Computed values

crystal; space group; system; theory; remark; substitutional energy [eV]
ZrSiC₂; #156; niobium substitutional on zirconium, 1 in every 9 substituted; DFT (r2SCAN); doubtful; 0.79
Pd₅Au₂Cu; #55; lithium substitutional on palladium (site 3 of 3), 1 in every 20 substituted; r2SCAN+rVV10; -; -0.95
D022 TaPd₃; #139; magnesium substitutional on palladium (site 1 of 2), 1 in every 27 substituted; OFR2; doubtful: it includes the strain energy of another functional's geometry; 0.66
Ni2Si3; P63/mmc; Pt substituting for Ni, 1 in 12; r2SCAN+rVV10; -; -0.23
Mg2AuAg; P4/mmm; Cd substituting for Mg, 1 in 16; PET-OMat-S (machine-learned potential); -; 0.52
NbNi2Al; P63/mmc; Cd substituting for Al, 1 in 8; OFR2; doubtful: it includes the strain energy of another functional's geometry; 1.93
CaYPd₅Si₂; #123; lanthanum substitutional on yttrium, 1 in every 4 substituted; DFT (r2SCAN); -; 0.23
TiCo₃; #12; hafnium substitutional on titanium (site 1 of 2), 1 in every 9 substituted; DFT (r2SCAN); doubtful; 0.40
ZrMnFeP₂; #119; hafnium substitutional on zirconium, 1 in every 5 substituted; DFT-LDA; doubtful: it includes the strain energy of another functional's geometry; 0.30
SbSeO; -; sulfur substitutional on antimony in a sheet, 1 in every 10 substituted; MACE-MPA-0 (machine-learned potential); -; 1.63
andalusite (Al₂SiO₅); -; tellurium substitutional on silicon, 1 in every 4 substituted; hybrid DFT (HSE06); -; 8.40
wolframite indium tantalate; #13; carbon substitutional on oxygen (next to 1 In and 2 Ta), 1 in every 16 substituted; MACE-MPA-0 (machine-learned potential); -; 7.36
Ti₁₀Sn₇; #162; zirconium substitutional on titanium (14-fold site), 1 in every 20 substituted; DFT (r2SCAN); -; -0.14
MgPb₂Sn₂S₅; #160; selenium substitutional on sulfur (site 3 of 5), 1 in every 15 substituted; r2SCAN+rVV10; -; 0.24
RhCo₇; #187; aluminum substitutional on cobalt (site 1 of 3), 1 in every 21 substituted; optB88-vdW; doubtful: it includes the strain energy of another functional's geometry; -1.01
Au₃Ag₂In₃; #193; nickel substitutional on silver, 1 in every 8 substituted; hybrid DFT (HSE06); -; 0.57